First-principles data

Crystal	Symmetry	System	Functional	Result	expt.
PdRuF6	R-3	-	r2SCAN+rVV10	largest atomic moment 1.33 μB; magnetisation 0.00 T	-
MnFe6InH2	Fm-3m	-	r2SCAN meta-GGA	density 7.84 g/cm³; cohesive energy 3.71 eV/atom; states at Fermi level 0.548 per eV per atom	-
AuBi2I	R-3m	-	r2SCAN meta-GGA	net magnetic moment 0.0 μB per atom	-
PbAlF5	C2/m	-	r2SCAN+rVV10	bulk modulus 64 GPa	-
BaGdF5	C2/c	-	DFT (PBE)	calculated least direct gap 4.63 eV	-
Mn(OH)3	P1	-	r2SCAN+U+rVV10	density 3.38 g/cm³; energy above competing phases 29 meV/atom	-
MgVICl3	P2/m	-	r2SCAN linear response, Monte Carlo	Néel temperature by linear response 256 K	-
Mg2TiB4O	R-3m	-	DFT (PBE)	bulk modulus 175 GPa	-
Mg2H(BH4)3	R32	-	r2SCAN meta-GGA	volume 15 Å³ per atom	-
Rb5BiCrO3	P2_1/m	-	r2SCAN meta-GGA	calculated least direct gap 0.11 eV	-
Rb2TlScBr6	Fm-3m	-	G0W0 with spin-orbit coupling	calculated band gap 5.2 eV	-
GeSiF8	P-43m	-	rev-vdW-DF2	net magnetic moment 0.0 μB per atom	-
TiSnO3	R-3	-	HSE06 hybrid DFT	calculated least direct gap 2.69 eV	-
Cu2WO6	P4_2/mnm	-	r2SCAN meta-GGA	density 7.36 g/cm³; energy above competing phases 109 meV/atom; cohesive energy 4.91 eV/atom	-
TcF4	I-42m	-	r2SCAN meta-GGA	net magnetic moment 0.0 μB per atom	-
Li5Sb	P6/mmm	-	DFT (PBE)	volume 18 Å³ per atom	-
Zr4Ir7As6	Im-3m	-	DFT (PBE)	net magnetic moment 0.0 μB per atom	-
Ca3AlSb3	Pnma	-	r2SCAN+rVV10	density 4.15 g/cm³; energy above competing phases -12 meV/atom; cohesive energy 3.70 eV/atom	density 4.14 g/cm³ (theoretical density from unit cell)
LiMn2NSe	P4/mmm	-	r2SCAN meta-GGA	net magnetic moment 0.0 μB per atom	-
SrZnSbH	P3m1	-	r2SCAN meta-GGA	net magnetic moment 0.0 μB per atom	-
Y2Rh3Ga	R-3m	-	r2SCAN meta-GGA	density 8.68 g/cm³; cohesive energy 5.47 eV/atom; states at Fermi level 0.45 per eV per atom	-
Li3MgTaO5	P-1	-	HSE06 hybrid DFT	calculated band gap 6.1 eV	-
BeRuS2	P3m1	-	r2SCANh	net magnetic moment 0.0 μB per atom	-
FeVSiO5	C2/c	-	r2SCAN meta-GGA	formation energy -2.5 eV per atom	-
Zr2GaB2	P-6m2	-	DFT (PBE)	volume 14 Å³ per atom	-
RaMg2FeH8	P-3m1	-	r2SCAN meta-GGA	volume 11 Å³ per atom	-
GaTaO4	C2/m	-	r2SCAN+rVV10	volume 12 Å³ per atom	-
ZnInGaS4	P3m1	-	HSE06 hybrid DFT	calculated least direct gap 0.15 eV	-
ReGe2	C2/m	-	r2SCAN meta-GGA	density 11.40 g/cm³; energy above competing phases 34 meV/atom; cohesive energy 5.07 eV/atom; states at Fermi level 0.38 per eV per atom	-
K3Cu2O4	Cmcm	-	HSE06 hybrid DFT	formation energy -1.0 eV per atom	-
Bi3IrS3	R3	-	vdW-DF3-opt2	formation energy -0.2 eV per atom	-
UHf2B4	Immm	ISPIN = 1	r2SCAN meta-GGA	volume 12 Å³ per atom	-